BH₂Cl* → BHCl* + H* on Mo(110) by harmonic transition-state theory on rev-vdW-DF2 (remark: this method missed its lab check on barriers) => 200 °C forward rate constant, log10(k/s⁻¹) 9.2, 300 °C forward rate constant, log10(k/s⁻¹) 10.0, 400 °C forward rate constant, log10(k/s⁻¹) 10.6, log10 of the backward rate constant in site⁻¹ s⁻¹ at 300 °C and unit coverages 8.5, log10 of the reactive sticking coefficient at 300 °C 0.0
gaseous SeEtF, name: ethylfluoroselenium by ωB97M-V//ωB97X-D3(BJ) => cation energy change on optimisation from the neutral molecule's geometry -0.11 eV
a-In–Ga–Zn–O with cation ratio In:Ga:Zn = 2:1:1, O atom (bonded to 3 In and 1 Zn; 2.63 Å from the defect) at interstitial H (charge -1; as a hydroxyl; nearest metals Zn at 2.3 Å, In at 2.6 Å, In at 2.7 Å, In at 3.0 Å and In at 3.0 Å) by HSE06 on r2SCAN geometries (remark: such values missed their lab check; a learned potential made the glass; it may ionize in a larger cell; metals trap two of the electrons, and in HSE06 such forms are almost never as stable as charge +1) => oxygen-17 quadrupolar coupling C_Q -2.12 MHz
amorphous Ga-Zn-O with Ga:Zn = 1:1, Ga atom (neighbours O at 1.77, 1.84 and 1.88 Å; H at 1.65 Å; nearest metal Zn at 2.66 Å; 1.65 Å from the defect) at an O vacancy holding two H (charge 0; as two H on metals; the missing O was bonded to 2 Ga and 2 Zn; nearest metals Ga at 1.9 Å, Zn at 2.3 Å, Zn at 2.7 Å, Zn at 3.0 Å and Ga at 3.0 Å) by HSE06 ΔSCF on r2SCAN geometries (remark: not checked against measurements; a learned potential made the glass) => core-electron binding energy shift ΔCEBE of Ga 2p from the Ga mean in the defect-free film -0.49 eV